Calculated properties

Crystal	Space group	Case	Functional	Result
AlB2	P6/mmm	+1% uniaxial strain along [11-20]	DFT-PBEsol	density of electronic states g(E) within roughly 0.2 eV on either side of the Fermi level 0.124 states/eV per atom; energy relative to the unstrained structure 1.512 meV/atom; uniaxial stress (+ tensile, − compressive) 5.498 GPa
KYHfTiO<sub>6</sub>	#216	-	DFT-PBEsol	V/N 12.4 Å³/atom
SnPt<sub>2</sub>STe<sub>4</sub>Se	#8	+3% shear deformation between [001] and [010]	DFT (LDA)	density of electronic states g(E) within roughly 0.2 eV on either side of the Fermi level 0.210 states/eV per atom
TiCo<sub>3</sub>Al<sub>2</sub>	#123	-	DFT (LDA)	formation energy per atom -0.62 eV atom⁻¹